DFT results

amorphous indium gallium zinc oxide with an atomic ratio of In:Ga:Zn = 2:1:3, O atom (bonded to 1 In and 3 Zn; 3.32 Å from the defect) at interstitial H (charge +1; as a hydroxyl; nearest metals Ga at 2.5 Å, In at 2.5 Å, Ga at 2.8 Å, Zn at 2.9 Å and In at 2.9 Å); r2SCAN (remark: such values missed their lab check; a learned potential made the glass); ¹⁷O C_Q: 1.46 MHz; asymmetry parameter of the nuclear quadrupole interaction: 0.88
amorphous In-Ga-Zn oxide (In:Ga:Zn = 1:2:1), O atom (bonded to 1 In, 2 Ga and 1 Zn; 3.01 Å from the defect) at an O vacancy (charge +2; the missing O was bonded to 1 In, 1 Ga and 1 Zn; nearest metals Ga at 1.9 Å, Zn at 2.1 Å, In at 3.0 Å, In at 3.1 Å and In at 3.4 Å); LAK on r2SCAN geometries (remark: such values missed their lab check; a learned potential made the glass; the structure isn't a minimum in HSE06; includes a lasting rearrangement of the glass; the sign means little, as η is near 1); ¹⁷O C_Q: -2.57 MHz
In-Ga-O in the amorphous phase (In:Ga at. ratio 1:2), O atom (bonded to 1 In and 2 Ga at 1.83 to 2.20 Å), sample 5, generated by quenching, no defect introduced; r2SCAN (remark: such values missed their lab check; a learned potential made the glass); ¹⁷O C_Q: 3.55 MHz; asymmetry parameter of the nuclear quadrupole interaction: 0.32
amorphous In₂O₃, O atom (bonded to 4 In; 2.60 Å from the defect) at an O vacancy with one H 3.8 Å away (charge -1; as H on metal; the missing O was bonded to 3 In; the metals nearest to the vacant site are In at 1.8 Å, In at 1.9 Å, In at 2.2 Å, In at 3.5 Å and In at 3.5 Å); LAK on r2SCAN geometries (remark: such values missed their lab check; a learned potential made the glass; it may ionize in a larger cell; metals trap two of the electrons, and in HSE06 such forms are almost never as stable as charge +1); ¹⁷O C_Q: -3.29 MHz
In-Zn-O in the amorphous phase (In:Zn at. ratio 2:1), O atom (bonded to 2 In and 1 Zn at 1.93 to 2.14 Å), sample 3, generated by quenching, no defect introduced; HSE06 on r2SCAN geometries (remark: such values missed their lab check; a learned potential made the glass); ¹⁷O C_Q: 5.16 MHz
In-Zn-O in the amorphous phase (In:Zn at. ratio 1:5), O atom (bonded to 2 In and 2 Zn; 3.68 Å from the defect) at an O vacancy holding one H (charge -1; as H on metal; the missing O was bonded to 1 In and 3 Zn; nearest metals Zn at 1.9 Å, Zn at 2.0 Å, Zn at 2.1 Å, In at 2.6 Å and Zn at 3.1 Å); r2SCAN (remark: such values missed their lab check; a learned potential made the glass; metals trap two of the electrons, and in HSE06 such forms are almost never as stable as charge +1); ¹⁷O C_Q: -1.92 MHz; asymmetry parameter of the nuclear quadrupole interaction: 0.85
amorphous indium gallium zinc oxide with an atomic ratio of In:Ga:Zn = 1:3:6, O atom (bonded to 4 Zn; 3.80 Å from the defect) at an O vacancy (charge +2; the missing O was bonded to 1 Ga and 3 Zn; nearest metals Zn at 2.0 Å, Zn at 2.1 Å, Zn at 2.1 Å, Ga at 2.5 Å and Zn at 3.2 Å); LAK on r2SCAN geometries (remark: such values missed their lab check; a learned potential made the glass; the sign means little, as η is near 1); ¹⁷O C_Q: -1.89 MHz
Ga-Zn-O in the amorphous phase (Ga:Zn at. ratio 5:1), O atom (bonded to 2 Ga and 1 Zn; 3.95 Å from the defect) at interstitial H (charge -1; as H on metal; nearest metals Ga at 1.5 Å, Zn at 2.1 Å, Ga at 2.5 Å, Ga at 2.8 Å and Ga at 2.9 Å); r2SCAN (remark: such values missed their lab check; a learned potential made the glass; usually not the lowest form at this charge); ¹⁷O C_Q: 5.73 MHz; asymmetry parameter of the nuclear quadrupole interaction: 0.41
amorphous In-Zn oxide (In:Zn = 1:2), O atom (bonded to 2 In and 2 Zn; 3.71 Å from the defect) at an O vacancy holding two H (charge +2; as one H on metal and a hydroxyl; the missing O was bonded to 2 In and 2 Zn; nearest metals Zn at 1.9 Å, In at 2.4 Å, Zn at 2.7 Å, In at 2.7 Å and Zn at 3.1 Å); LAK on r2SCAN geometries (remark: such values missed their lab check; a learned potential made the glass); ¹⁷O C_Q: 2.51 MHz
amorphous InGaZnO₄, O atom (bonded to 3 In and 1 Ga; 3.62 Å from the defect) at an O vacancy with one H 2.3 Å away (charge +1; as H on metal; the missing O was bonded to 1 In, 1 Ga and 2 Zn; the metals nearest to the vacant site are Ga at 2.0 Å, Zn at 2.2 Å, Zn at 2.4 Å, In at 3.0 Å and Ga at 3.1 Å); HSE06 on r2SCAN geometries (remark: such values missed their lab check; a learned potential made the glass); ¹⁷O C_Q: -2.56 MHz
In-Zn-O in the amorphous phase (In:Zn at. ratio 1:3), O atom (bonded to 4 Zn; 2.88 Å from the defect) at interstitial H (charge -1; as a hydroxyl; nearest metals Zn at 2.3 Å, Zn at 2.5 Å, Zn at 2.7 Å, In at 2.7 Å and In at 2.7 Å); r2SCAN (remark: such values missed their lab check; a learned potential made the glass; it may ionize in a larger cell; metals trap two of the electrons, and in HSE06 such forms are almost never as stable as charge +1); ¹⁷O C_Q: 2.52 MHz; asymmetry parameter of the nuclear quadrupole interaction: 0.43
Ga-Zn-O in the amorphous phase (Ga:Zn at. ratio 1:1), O atom (bonded to 1 Ga and 2 Zn at 1.79 to 1.99 Å), sample 4, generated by quenching, no defect introduced; r2SCAN (remark: such values missed their lab check; a learned potential made the glass; the sign means little, as η is near 1); ¹⁷O C_Q: 5.12 MHz; asymmetry parameter of the nuclear quadrupole interaction: 0.95
amorphous In-Ga-Zn oxide (In:Ga:Zn = 1:4:1), O atom (bonded to 2 Ga and 1 Zn; 2.60 Å from the defect) at an O vacancy holding one H (charge -1; as H on metal; the missing O was bonded to 1 In and 2 Ga; nearest metals Ga at 1.8 Å, Ga at 2.0 Å, In at 2.5 Å, Zn at 3.3 Å and Ga at 3.4 Å); HSE06 on r2SCAN geometries (remark: such values missed their lab check; a learned potential made the glass; it may ionize in a larger cell; metals trap two of the electrons, and in HSE06 such forms are almost never as stable as charge +1); ¹⁷O C_Q: 5.55 MHz
amorphous indium gallium zinc oxide with an atomic ratio of In:Ga:Zn = 5:1:6, O atom (bonded to 1 In and 3 Zn; 3.92 Å from the defect) at an O vacancy holding two H (charge +2; as one H on metal and a hydroxyl; the missing O was bonded to 4 Zn; nearest metals Zn at 1.9 Å, Zn at 1.9 Å, Zn at 2.0 Å, Zn at 2.0 Å and Ga at 3.6 Å); r2SCAN (remark: such values missed their lab check; a learned potential made the glass); ¹⁷O C_Q: -2.17 MHz; asymmetry parameter of the nuclear quadrupole interaction: 0.86
In-Zn-O in the amorphous phase (In:Zn at. ratio 5:1), O atom (bonded to 4 In; 3.99 Å from the defect) at interstitial H (charge -1; as H on metal; nearest metals In at 1.9 Å, In at 2.0 Å, In at 2.8 Å, Zn at 3.0 Å and In at 3.2 Å); r2SCAN (remark: such values missed their lab check; a learned potential made the glass; usually not the lowest form at this charge; includes a lasting rearrangement of the glass; the sign means little, as η is near 1); ¹⁷O C_Q: -2.47 MHz; asymmetry parameter of the nuclear quadrupole interaction: 0.95
In-Zn-O in the amorphous phase (In:Zn at. ratio 1:1), O atom (bonded to 1 In and 2 Zn at 1.92 to 2.07 Å), sample 7, generated by quenching, no defect introduced; r2SCAN (remark: such values missed their lab check; a learned potential made the glass); ¹⁷O C_Q: 4.35 MHz; asymmetry parameter of the nuclear quadrupole interaction: 0.38
amorphous indium gallium zinc oxide with an atomic ratio of In:Ga:Zn = 2:3:1, O atom (bonded to 2 Ga and 1 Zn; 3.28 Å from the defect) at an O vacancy (charge 0; the missing O was bonded to 1 In, 2 Ga and 1 Zn; nearest metals In at 1.6 Å, Ga at 1.7 Å, Ga at 2.3 Å, Zn at 2.8 Å and Ga at 3.4 Å); LAK on r2SCAN geometries (remark: such values missed their lab check; a learned potential made the glass); ¹⁷O C_Q: 5.19 MHz
amorphous indium gallium zinc oxide with an atomic ratio of In:Ga:Zn = 2:1:1, O atom (bonded to 3 In; 3.45 Å from the defect) at interstitial H (charge +1; as a hydroxyl; nearest metals Zn at 2.6 Å, In at 2.7 Å, In at 3.0 Å, In at 3.0 Å and In at 3.0 Å); HSE06 on r2SCAN geometries (remark: such values missed their lab check; a learned potential made the glass; includes a lasting rearrangement of the glass); ¹⁷O C_Q: 5.27 MHz
amorphous indium gallium zinc oxide with an atomic ratio of In:Ga:Zn = 3:2:1, O atom (bonded to 2 In, 1 Ga and 1 Zn; to 2 In and 1 Ga without the defect; 3.84 Å from the defect) at interstitial H (charge +1; as a hydroxyl; nearest metals Zn at 2.4 Å, In at 2.5 Å, Zn at 2.5 Å, Ga at 2.6 Å and Zn at 2.7 Å); r2SCAN (remark: such values missed their lab check; a learned potential made the glass); ¹⁷O C_Q: -1.53 MHz; asymmetry parameter of the nuclear quadrupole interaction: 0.69
amorphous indium gallium zinc oxide with an atomic ratio of In:Ga:Zn = 3:1:2, O atom (neighbours Ga at 2.00 Å (which has 4 O), Ga at 2.07 Å (5 O), Zn at 2.14 Å (4 O), In at 2.16 Å (5 O); 2.42 Å from the defect) at an O vacancy holding one H (charge +1; as H on metal; the missing O was bonded to 3 In and 1 Ga; nearest metals Ga at 1.9 Å, In at 2.2 Å, In at 2.3 Å, In at 2.7 Å and Zn at 3.0 Å); r2SCAN (remark: such values missed their lab check; a learned potential made the glass); ¹⁷O C_Q: 3.80 MHz; asymmetry parameter of the nuclear quadrupole interaction: 0.76
In-Ga-O in the amorphous phase (In:Ga at. ratio 2:1), O atom (bonded to 2 In and 1 Ga at 1.87 to 2.20 Å), sample 5, generated by quenching, no defect introduced; r2SCAN (remark: such values missed their lab check; a learned potential made the glass); ¹⁷O C_Q: 4.15 MHz; asymmetry parameter of the nuclear quadrupole interaction: 0.56
amorphous Ga-Zn oxide (Ga:Zn = 2:1), O atom (bonded to 1 Ga and 2 Zn; 3.52 Å from the defect) at interstitial H (charge -1; as a hydroxyl; nearest metals Ga at 2.4 Å, Zn at 2.7 Å, Ga at 2.8 Å, Ga at 3.0 Å and Ga at 3.0 Å); r2SCAN (remark: such values missed their lab check; a learned potential made the glass; metals trap two of the electrons); ¹⁷O C_Q: 4.77 MHz; asymmetry parameter of the nuclear quadrupole interaction: 0.68
In-Ga-O in the amorphous phase (In:Ga at. ratio 3:1), O atom (neighbours Ga at 1.87 Å (which has 5 O), Ga at 1.92 Å (4 O), In at 2.33 Å (6 O), In at 2.45 Å (6 O); 1.84 Å from the defect) at an O vacancy (charge +2; the missing O was bonded to 3 In and 1 Ga; nearest metals In at 2.1 Å, Ga at 2.4 Å, In at 2.5 Å, In at 2.7 Å and Ga at 3.3 Å); r2SCAN (remark: such values missed their lab check; a learned potential made the glass); ¹⁷O C_Q: 5.08 MHz; asymmetry parameter of the nuclear quadrupole interaction: 0.28
Ga-Zn-O in the amorphous phase (Ga:Zn at. ratio 1:5), O atom (bonded to 1 Ga and 2 Zn; 3.33 Å from the defect) at an O vacancy holding one H (charge +1; as H on metal; the missing O was bonded to 1 Ga and 2 Zn; nearest metals Ga at 1.7 Å, Zn at 1.9 Å, Zn at 2.1 Å, Ga at 3.2 Å and Zn at 3.2 Å); LAK on r2SCAN geometries (remark: such values missed their lab check; a learned potential made the glass); ¹⁷O C_Q: 4.39 MHz